First-principles data

1. gas-phase reaction of NiCl2 with SiH2Cl2 giving the oxidative-addition product Ni(SiH2Cl)Cl3: ωB97X-D3(BJ) Hirshfeld charge on the Ni in the first reactant 0.41 e, Si-Cl distance (reacting bond in the second reactant) 2.04 Å, Si-Cl Mayer bond order (reacting bond in the second reactant) 1.18, Hirshfeld charge on the Si in the second reactant 0.35 e